hydroxylated α-quartz SiO<sub>2</sub>(0001) (9.7 geminal silanols/nm²), etch step (*O)SiF3 + HF(g) + MeOH(g) → *OH + CH3OH(g) + SiF4(g) (HF breaking the last Si-O back bond, with MeOH as the proton's relay; once the site has reacted with 1 HF), A<sub>cell</sub> = 1.44 nm² by transition-state theory on rev-vdW-DF2//r2SCAN+rVV10 (remark: r2SCAN+rVV10 missed its lab check on barriers) => log10 of the rate constant of crossing the barrier in s⁻¹ (from the adsorbed state, 25 °C) -9.9, log10 of the rate constant of crossing the barrier in s⁻¹ (from the adsorbed state, 250 °C) -1.5, log10 of the rate constant of crossing the barrier in s⁻¹ (from the adsorbed state, 600 °C) 3.0